[r2SCAN+rVV10] KF(100) [Fm-3m] with a NdHg(100) [Pm-3m] overlayer (remark: this method failed a lab check: work of separation): ideal work of separation = 0.705 J m⁻²
[r2SCAN+rVV10] TaN(10-11) [P-6m2] with a Mg(0001) [P63/mmc] overlayer: ideal work of separation = 2.59 J m⁻², minimum atom–atom distance between film and substrate = 2.49 Å, work function of Mg minus that of TaN = -0.508 eV
[r2SCAN+rVV10] CaMg2As2(0001) [P-3m1] with a Pt2Si3(0001) [P63/mmc] overlayer, lattice match 2 (remark: this method failed a lab check: work of separation): ideal work of separation = 1.58 J m⁻²
[r2SCAN+rVV10] Sr4P2O(001) [I4/mmm] with an AlN(10-10) [P63mc] overlayer: ideal work of separation = 1.84 J m⁻², minimum atom–atom distance between film and substrate = 2.44 Å, interface dipole barrier = 2.01 eV
[r2SCAN+rVV10] RbAlF4(001) [P4/mbm] with a Sr3GeO(010) [Pnma] overlayer: ideal work of separation = 0.684 J m⁻², minimum atom–atom distance between film and substrate = 2.52 Å, interface dipole barrier = 3.24 eV
[r2SCAN+rVV10] P6222 NbSi2(0001) on Pnnm In4Se3(010) (remark: this method failed a lab check: work of separation): ideal work of separation = 0.692 J m⁻²
[r2SCAN+rVV10] NbO(110) [Pm-3m] with an In(101) [I4/mmm] overlayer, lattice match 3: ideal work of separation = 1.82 J m⁻², minimum atom–atom distance between film and substrate = 2.45 Å, work function of In minus that of NbO = 1.44 eV
[r2SCAN+rVV10] SrNiF6(11-20) [R-3m] with a NdSe(100) [Fm-3m] overlayer (remark: this method failed a lab check: work of separation): ideal work of separation = 5.14 J m⁻²
[r2SCAN+rVV10] HfTe2(0001) [P-3m1] with a MgPd(110) [Pm-3m] overlayer, lattice match 2: ideal work of separation = 0.880 J m⁻², minimum atom–atom distance between film and substrate = 2.72 Å, work function of MgPd minus that of HfTe2 = -0.621 eV
[r2SCAN+rVV10] Pm-3m ScF3(110) on P42/mnm SnO2(100): ideal work of separation = 1.37 J m⁻², minimum atom–atom distance between film and substrate = 2.03 Å, interface dipole barrier = 1.33 eV
[r2SCAN+rVV10] Pt6Si5(001) [P21/m] with an Ag(111) [Fm-3m] overlayer: ideal work of separation = 2.46 J m⁻², minimum atom–atom distance between film and substrate = 2.61 Å, work function of Ag minus that of Pt6Si5 = -0.595 eV
[r2SCAN+rVV10] Ta(110) on a rock salt-structured BaO(001) substrate (remark: this method failed a lab check: a work of adhesion's change between two substrates): ideal work of separation = 1.52 J m⁻², interfacial work of adhesion (bounded above by 2γ of the metal) = 1.52 J m⁻², equilibrium contact angle = 118 deg